Sr2Cu2CrO5 [Immm] / PBE+U / cell volume per atom 13.1 Å³ per atom